| Compound | Space group | Theory | Spread of the onset of absorption between polarisations [eV] | Electronic permittivity by independent particles | Absorption coefficient at 589 nm [per μm] | Limiting solar efficiency of a film 30 nm thick [%] |
|---|---|---|---|---|---|---|
| LiYVWO6 | R3 | r2SCAN+U with independent particles and r2SCAN+U's gap | 0.10 | 8.25 | 17.21 | 17.0 |